First-principles data

an isolated pair of neutral Xe and Bi atoms, lowest electronic state found, head-on collision, by centre-of-mass energy; scalar-relativistic MP2 (remark: not checked against measurements); internuclear separation at closest approach for E = 300 eV 1.071 Å
isolated neutral Os–Au diatomic system, lowest electronic state found, head-on collision, by centre-of-mass energy; scalar-relativistic MP2 (remark: not checked against measurements); internuclear separation at closest approach for E = 300 eV 1.017 Å
isolated neutral Ga–Bi diatomic system, lowest electronic state found, head-on collision, by centre-of-mass energy; scalar-relativistic CCSD(T) (remark: not checked against measurements; lacks spin-orbit coupling, which matters here); internuclear separation at closest approach for E = 1 eV 2.019 Å; internuclear separation at closest approach for E = 3 eV 1.885 Å; internuclear separation at closest approach for E = 10 eV 1.669 Å; internuclear separation at closest approach for E = 30 eV 1.432 Å; internuclear separation at closest approach for E = 100 eV 1.164 Å
an isolated pair of neutral He and La atoms, lowest electronic state found, head-on collision, by centre-of-mass energy; scalar-relativistic MP2 (remark: not checked against measurements); internuclear separation at closest approach for E = 1000 eV 0.2954 Å; internuclear separation at closest approach for E = 3000 eV 0.1727 Å
isolated neutral Ti–Ga diatomic system, lowest electronic state found, head-on collision, by centre-of-mass energy; scalar-relativistic MP2 (remark: not checked against measurements); internuclear separation at closest approach for E = 1000 eV 0.525 Å; internuclear separation at closest approach for E = 3000 eV 0.3643 Å
isolated neutral Na–Pb diatomic system, lowest electronic state found, head-on collision, by centre-of-mass energy; scalar-relativistic MP2 (remark: not checked against measurements; lacks spin-orbit coupling, which matters here); internuclear separation at closest approach for E = 1 eV 2.088 Å; internuclear separation at closest approach for E = 3 eV 1.903 Å; internuclear separation at closest approach for E = 10 eV 1.612 Å; internuclear separation at closest approach for E = 30 eV 1.328 Å; internuclear separation at closest approach for E = 100 eV 1.043 Å
an isolated pair of neutral Sc and Ni atoms, lowest electronic state found, head-on collision, by centre-of-mass energy; scalar-relativistic Hartree-Fock (remark: not checked against measurements); internuclear separation at closest approach for E = 10 eV 1.498 Å; internuclear separation at closest approach for E = 30 eV 1.177 Å; internuclear separation at closest approach for E = 100 eV 0.912 Å; internuclear separation at closest approach for E = 300 eV 0.699 Å; internuclear separation at closest approach for E = 1000 eV 0.511 Å; internuclear separation at closest approach for E = 3000 eV 0.3444 Å
isolated neutral Zn–Tl diatomic system, lowest electronic state found, head-on collision, by centre-of-mass energy; scalar-relativistic r2SCAN (remark: not checked against measurements); internuclear separation at closest approach for E = 300 eV 0.915 Å; internuclear separation at closest approach for E = 1000 eV 0.675 Å; internuclear separation at closest approach for E = 3000 eV 0.4975 Å